First-principles data

r2SCAN ΔSCF on r2SCAN+rVV10 geometries run on OH-terminated α-cristobalite SiO2(101) bearing 4.9 single Si–OH groups per square nanometer, C atom (in a molecule with no bond to the surface; bonded to H and 2 C; one of 2 alike) of intact adsorbed Pd(acac)2, at a coverage of 0.61/nm² (remark: not checked against measurements) finished: core-level C 1s binding-energy shift (relative to C bonded to H and 2 C in gaseous Pd(acac)2) = 0.49 eV, initial-state part of the C 1s shift (relative to C bonded to H and 2 C in gaseous Pd(acac)2) = 1.00 eV, final-state (screening) part of the C 1s shift (relative to C bonded to H and 2 C in gaseous Pd(acac)2) = -0.51 eV
HSE06 run on tetragonal P42/nmc HfO2 with Ba and Mo substituting 3.12% and 3.12% of the cations, respectively, fully relaxed, single Hf30BaMoO64 SQS (remark: the same calculation in r2SCAN+rVV10 missed its lab check; the tetragonal cell is distorted, and is tetragonal only on average; linear only in small fields; functionals disagree widely) finished: mean static relative permittivity at constant strain = 46.0, smallest eigenvalue of the static εr tensor at zero strain change = 20.2, intermediate principal value of the clamped static dielectric tensor = 55.5, largest eigenvalue of the static dielectric tensor at fixed strain = 62.4
r2SCAN+rVV10 run on Co substituting for Mo adjacent to V_Te in free-standing monolayer 2H-MoTe2 (remark: not checked against measurements) finished: formation energy when neutral (from hcp Co, bcc Mo and solid Te) = 3.17 eV
r2SCAN run on In-Zn-O in the amorphous phase (In:Zn at. ratio 1:2), O atom (bonded to 3 In; 3.17 Å from the defect) at an O vacancy holding two H (charge +2; as one H on metal and a hydroxyl; the missing O was bonded to 2 In and 2 Zn; nearest metals Zn at 1.9 Å, In at 2.4 Å, Zn at 2.7 Å, In at 2.7 Å and Zn at 3.1 Å) (remark: not checked against measurements; a learned potential made the glass; without the cell's charged background, about 0.2 eV higher per unit of positive charge; with the core hole its sign may differ) finished: initial-state contribution to the O 1s binding energy shift from the average over O atoms in the defect-free film = -0.18 eV, initial-state O 1s core-level binding energy shift relative to the same atom in the defect-free structure = -0.03 eV
HSE06 on r2SCAN geometries run on In-Ga-O in the amorphous phase (In:Ga at. ratio 3:1), O atom (bonded to 3 In; 1.54 Å from the defect) at interstitial H (charge -1; as a hydroxyl; nearest metals Ga at 2.3 Å, In at 2.7 Å, In at 2.8 Å, In at 2.9 Å and In at 3.1 Å) (remark: such values missed their lab check; a learned potential made the glass; metals trap two of the electrons, and in HSE06 such forms are almost never as stable as charge +1; includes a lasting rearrangement of the glass) finished: C_Q(¹⁷O) = 4.90 MHz
transition-state theory on ωB97M-V//r2SCAN+rVV10 run on otherwise uncovered (110) surface of GaP, reaction In(CH3)2* → InCH3* + CH3* (decomposition of an adsorbed fragment; the group's CH3 moves to a surface Ga atom that is three or more bonds from its site, and its In atom bonds to a surface Ga atom that is three or more bonds from its site) at two bonded surface atoms (Ga-CH3 and P-In(CH3)2), 1.25 nm² surface cell (remark: r2SCAN+rVV10 missed its lab check on barriers) finished: log10 k (k in s⁻¹) at 400 °C = 7.3, log10 k (k in s⁻¹) at 550 °C = 8.1, log10 k (k in s⁻¹) at 700 °C = 8.7
r2SCAN run on InAlP2 (P-4m2) with a substitutional C concentration of 6.8×10²⁰/cm³ (6.25% of In lattice sites), ordered-alloy crystal, periodically repeated neutral dopant, fixed undoped r2SCAN cell, mirror-only (m) site, no spin–orbit coupling (remark: not checked against measurements; another form is close in energy, and other methods may prefer it) finished: calculated centroid of the lowest majority-spin in-gap impurity band above the VBM = 0.36 eV, calculated bottom of the lowest majority-spin impurity band in the gap, above the valence band edge = 0.25 eV, calculated lowest spin-majority gap impurity band, upper edge above the VBM = 0.41 eV, fractional occupation of the lowest-energy majority-spin impurity band in the gap = 100 %, localisation on the C atom of the lowest majority-spin in-gap impurity band = 30 %, C neighbor projection of the lowest majority-spin in-gap impurity band = 30 %
r2SCAN run on In-Ga-O in the amorphous phase (In:Ga at. ratio 2:1), In atom (bonded to 6 O; 2.78 Å from the defect) at interstitial H (charge +1; as a hydroxyl; nearest metals In at 2.6 Å, In at 2.8 Å, In at 2.8 Å, Ga at 3.3 Å and In at 3.6 Å) (remark: such values missed their lab check, which had only other elements; a learned potential made the glass; the sign means little, as η is near 1) finished: ¹¹⁵In NQCC (C_Q) = -238 MHz, η (EFG) = 0.94